Simulation summary

BaSrHf₂O₆ in P4/mmm, (001) in-plane biaxial strain of +1.6%; PET-MAD-S 1.6 (machine-learned potential); V/N: 14.6 Å³/atom